Computed values

SrInP (strontium indium phosphide), (100) thin film, thickness t ≈ 7 Å (ordered-cell indices) by DFT-PBEsol → calculated band gap 0.00 eV
Ni4Co4Si3Ge (Pm) by DFT-r2SCAN → formation energy -0.32 eV/atom
Ge₂NbSi₂W (P4mm), neutral vacancy on the Si sublattice (next to 1 Ge, 1 Nb, 4 Si and 4 W), 24-atom cell, μi = μi(pure element) by DFT-r2SCAN → formation energy 2.97 eV
Ca₂MnAlO₅ (calcium manganese aluminum oxide) (Cm) by PBEsol+DMFT → largest lasting moment of a d shell in the paramagnet 3.871 μB, largest instantaneous moment of a d shell 3.955 μB
Ta5Pd (P4/mmm), (110) surface, 7.0 Å film by DFT-HSE06 (remark: doubtful: it includes the strain energy of another functional's geometry) → surface energy 2.63 J/m2
BCuSSe (010) (Cc), 3.6 Å thick film by BEEF-vdW → calculated band gap 1.77 eV
intermetallic Nb₂Pt₉Au (P4/mmm), neutral H interstitial defect, 24-atom simulation cell by DFT-r2SCAN → largest shift of a host atom 0.112 Å
Ba₂CrFO₃ (P4/nmm), neutral vacancy on the Ba sublattice (next to 9 O), 28-atom simulation cell by DFT-r2SCAN → mean outward shift of the defect site's first shell of neighbours 0.030 Å, largest shift of a host atom 0.127 Å
BiSb₃Sn₂Te₈ (Cm) by r2SCAN+rVV10 → calculated widest gap near the Fermi level 0.447 eV, calculated gap between filled and empty levels 0.447 eV
Zr₅Ge₃ (zirconium germanide) (P6₃/mcm) by DFT-PBEsol → density of states within about 0.4 eV of the Fermi level 0.539 states/eV per atom
orthorhombic CuGeO3 (Pmma), Mg substituting for Cu, 12.5% Mg by MS-PBEl (remark: not the ground state; doubtful: the moment doesn't fit the electron count, so bands are partly filled on this k-mesh) → net spin moment of the cell 5.958 μB, largest spin moment on one atom 0.701 μB
Mg₂BeCdS₄ (magnesium beryllium cadmium sulfide) (R3m), neutral antisite Mg on the Be sublattice (site 1 of 2), 64-atom cell, μi = μi(pure element) by DFT-HSE06 → formation energy -1.46 eV